{"formula": "a-InGaZnO4 (cooling rate 3 K/ps)", "case": "In atom (neighbours O at 2.07, 2.10, 2.18, 2.20 and 2.21 Å; nearest metal Zn at 2.98 Å; 4.49 Å from the defect) at an O vacancy (charge +1; the missing O was bonded to 1 In, 1 Ga and 2 Zn; nearest metals Ga at 1.8 Å, Zn at 1.9 Å, In at 2.5 Å, Zn at 2.8 Å and Ga at 3.6 Å)", "xc": "LAK on r²SCAN geometries", "remark": "a learned potential made the glass; it may ionize in a larger cell; this form is never the stable one in HSE06", "s contribution to the local spin moment in the PAW sphere [electrons]": 0.005, "n_p↑ − n_p↓ within the atomic PAW sphere [electrons]": 0.002, "d spin density integrated over the atom's PAW sphere [electrons]": 0.001}